DFT results

oxygen vacancy with Cl added, close to the interface between SiO₂ and Si₃N₄, 0.2 Å from interface 1 on the amorphous Si₃N₄ side / HISS (remark: one site in one model; the defect moves or rebonds away from this site; not checked against measurements) / passivation reaction energy (negative if exothermic) exchanging atoms with Cl2 molecules (Fermi level at mid-gap of amorphous Si3N4) -0.64 eV / passivation reaction energy (negative if exothermic) from HCl, releasing 1/2 H2 (Fermi level at mid-gap of amorphous Si3N4) 0.38 eV
SiO₂ layer on Si₀.₇₅Ge₀.₂₅(110) strained to match silicon in-plane, Si dangling bond (backed by three Si, a centre of the Pb family) with added Cl near the interface, d_int = 0.8 Å (in Si₀.₇₅Ge₀.₂₅, from interface #2) / r2SCAN (remark: one site in one model; the site was built around H, so may be tight; a lower structure may be missing; not checked against measurements) / passivation reaction energy (negative if exothermic) exchanging atoms with Cl2 molecules (Fermi level at mid-gap of Si0.75Ge0.25) -1.75 eV / passivation reaction energy (negative if exothermic) from HCl, releasing 1/2 H2 (Fermi level at mid-gap of Si0.75Ge0.25) -0.78 eV
an In dangling bond (backed by two As and one O) with added Cl near the interface of Al2O3 on In-terminated InAs(001), 0.5 Å into the InAs from interface 2, the lower cation-terminated (001) face of InAs against Al2O3 / r2SCAN (remark: one site in one model; a nearby site is lower; a lower state of another sort isn't counted; the site was built around H, so may be tight; a lower structure may be missing; includes a wider rearrangement of the stack; not checked against measurements) / passivation reaction energy (negative if exothermic) exchanging atoms with Cl2 molecules (Fermi level at mid-gap of InAs) -0.66 eV / passivation reaction energy (negative if exothermic) from HCl, releasing 1/2 H2 (Fermi level at mid-gap of InAs) 0.31 eV